Computed values

formula  case  functional  remark  result
the reaction CHOH* → COH* + H* on Si-terminated MnP-type RhSi(011) (axes b < a < c)  -  rev-vdW-DF2  not checked against measurements  Δ_rE for separately adsorbed species 0.76 eV
surface decomposition of CH3CH2CH2CH* to CH3CH2CH2C* + H* on the Si termination of TiSi2(111) in the C54 phase  -  r2SCAN+rVV10//rev-vdW-DF2  not checked against measurements  Δ_rE for separately adsorbed species 0.10 eV
TiN(111), with a full layer of O in the places of the next N, and H on one O in three, carrying the product of O-H* + MoO2Cl2 → O-MoO2Cl* + HCl  reaction MoO2Cl* + H2 → MoHO2* + HCl, 0.93 nm² cell  RPBE//r2SCAN+rVV10  not checked against measurements  overall reaction energy, separated reactants to separated products 1.19 eV
the reaction cyclo[C(CHCH3)CHCHCHCHCH]* + O* → cyclo[C(CHCH2)CHCHCHCHCH]* + OH* on Mo(111)  -  rev-vdW-DF2  not checked against measurements  Δ_rE for separately adsorbed species 0.31 eV